DFT results

Q: What does optB88-vdW on rev-vdW-DF2 geometries give for an ordered monolayer of the silanetriol C11H26O4Si (O-H* + R-Si(OH)3 → O-Si(OH)2R* + H2O, R = 11-hydroxyundecyl) on OH-terminated α-Al2O3(0001) with a bridging OH density of 15.3 nm⁻² (3.41 molecules per nm², 2 per cell) (remark: this kind of calculation missed its lab check; such changes were mostly too negative; the silanes aren't cross-linked)?
A: The coating-induced vacuum level shift without band bending is 1.79 eV.

Task: estimate the BEEF-vdW on rev-vdW-DF2 geometries result for an ordered monolayer of the thiol C12H26S (R-SH → RS* + ½ H2, R = dodecyl) on clean copper (100) surface (4.51 molecules per nm², 2 per cell) (remark: this kind of calculation missed its lab check; without the metal adatoms that real thiolates bind; such changes were mostly too negative).
Answer: work function shift ΔΦ on coating -1.74 eV